First-principles data

Calculations on neutral antisite Fe on the Co sublattice in strontium iron cobalt oxide (Sr2FeCoO6) [Fm-3m, #225] (40-site supercell) with DFT (LDA) (remark: doubtful) yield a net spin magnetisation per cell of 23.41 μ_B. With PBE+D3(BJ), we obtain for Ga substituting for Si in beta-Si3N4 [P63/m] (1 in 12) (remark: doubtful: the moment doesn't fit the electron count, so bands are partly filled on this k-mesh) a net spin magnetisation per cell of 0.693 μ_B and a highest spin moment of any atom of 0.074 μ_B. Calculations on a neutral missing Mg atom in MgSiO3 [C2/m, #12] (30-site supercell) with PBE+D3(BJ) yield a net spin magnetisation per cell of 2 μ_B and a highest spin moment of any atom of 0.582 μ_B. Calculations on a N substitutional on O (site 2 of 3) in magnesium zinc oxide (MgZn2O3) [Cmc21, #36] (16.7% N doping) with DFT (PBE) (remark: doubtful: the moment doesn't fit the electron count, so bands are partly filled on this k-mesh) yield a net spin magnetisation per cell of 0.714 μ_B and a highest spin moment of any atom of 0.336 μ_B.